HSE06 on r2SCAN geometries gives a Ga atom (bonded to 5 O at 1.83 to 1.99 Å) in amorphous ternary oxide containing indium and gallium in a mole ratio of 1 to 2 (defect-free, quenched sample 4) (remark: such values missed their lab check; a learned potential made the glass) a ⁷¹Ga quadrupolar coupling constant C_Q of -18.8 MHz. HSE06 on r2SCAN geometries gives a Ga atom (with a share of the trapped electrons; neighbours O at 1.85, 1.90 and 1.95 Å; nearest metal Ga at 2.39 Å; 1.49 Å from the defect) at an O vacancy (charge 0; the missing O was bonded to 3 Ga; nearest metals Ga at 1.5 Å, Ga at 1.6 Å, Ga at 2.8 Å, Ga at 3.1 Å and Ga at 3.7 Å) in amorphous ternary oxide containing gallium and zinc in a mole ratio of 5 to 1 (remark: such values missed their lab check; a learned potential made the glass) a ⁷¹Ga quadrupolar coupling constant C_Q of -29.6 MHz and a quadrupole asymmetry parameter η of 0.60. r2SCAN gives a Ga atom (bonded to 4 O; 3.83 Å from the defect) at interstitial H (charge -1; as H on metal; nearest metals Ga at 1.9 Å, In at 1.9 Å, Ga at 3.0 Å, Ga at 3.2 Å and Ga at 3.3 Å) in a-In–Ga–Zn–O with cation ratio In:Ga:Zn = 2:3:1 (remark: such values missed their lab check; a learned potential made the glass; usually not the lowest form at this charge) a ⁷¹Ga quadrupolar coupling constant C_Q of 9.2 MHz and a quadrupole asymmetry parameter η of 0.05. HSE06 on r2SCAN geometries gives a Ga atom (bonded to 4 O; 2.71 Å from the defect) at an O vacancy (charge +2; the missing O was bonded to 1 In and 2 Ga; nearest metals Ga at 2.2 Å, In at 2.3 Å, Ga at 2.7 Å, Ga at 2.9 Å and Ga at 3.3 Å) in amorphous ternary oxide containing indium and gallium in a mole ratio of 1 to 5 (remark: such values missed their lab check; a learned potential made the glass) a ⁷¹Ga quadrupolar coupling constant C_Q of 20.8 MHz. r2SCAN gives a Ga atom (bonded to 4 O at 1.82 to 1.93 Å) in a-In–Ga–Zn–O with cation ratio In:Ga:Zn = 1:4:1 (defect-free, quenched sample 6) (remark: such values missed their lab check; a learned potential made the glass; the sign means little, as η is near 1) a ⁷¹Ga quadrupolar coupling constant C_Q of -19.5 MHz and a quadrupole asymmetry parameter η of 0.94. r2SCAN gives a Ga atom (bonded to 5 O; 3.44 Å from the defect) at an O vacancy holding one H (charge -1; as H on metal; the missing O was bonded to 3 In and 1 Ga; nearest metals Ga at 1.9 Å, In at 2.4 Å, In at 2.6 Å, In at 2.7 Å and In at 3.1 Å) in amorphous In-Ga oxide (In:Ga = 1:1) (remark: such values missed their lab check; a learned potential made the glass; it may ionize in a larger cell; metals trap two of the electrons, and in HSE06 such forms are almost never as stable as charge +1; includes a lasting rearrangement of the glass) a ⁷¹Ga quadrupolar coupling constant C_Q of 19.1 MHz and a quadrupole asymmetry parameter η of 0.65. r2SCAN predicts that a Ga atom (bonded to 4 O; 3.30 Å from the defect) at an O vacancy (charge +2; the missing O was bonded to 3 Ga; nearest metals Ga at 2.7 Å, Ga at 2.7 Å, Ga at 3.3 Å, Zn at 3.3 Å and Ga at 3.3 Å) in amorphous ternary oxide containing gallium and zinc in a mole ratio of 2 to 1 (remark: such values missed their lab check; a learned potential made the glass) has a ⁷¹Ga quadrupolar coupling constant C_Q of -19.8 MHz and a quadrupole asymmetry parameter η of 0.77. LAK on r2SCAN geometries predicts that a Ga atom (bonded to 4 O; to 5 O without the defect; 3.47 Å from the defect) at an O vacancy (charge 0; the missing O was bonded to 3 Ga; nearest metals Ga at 1.6 Å, Ga at 1.7 Å, Ga at 1.8 Å, Ga at 3.2 Å and Ga at 3.4 Å) in amorphous-phase Ga2O3 (remark: such values missed their lab check; a learned potential made the glass) has a ⁷¹Ga quadrupolar coupling constant C_Q of 27.0 MHz. HSE06 on r2SCAN geometries predicts that a Ga atom (bonded to 4 O at 1.81 to 1.88 Å) in amorphous ternary oxide containing gallium and zinc in a mole ratio of 1 to 2 (defect-free, quenched sample 5) (remark: such values missed their lab check; a learned potential made the glass) has a ⁷¹Ga quadrupolar coupling constant C_Q of -11.9 MHz.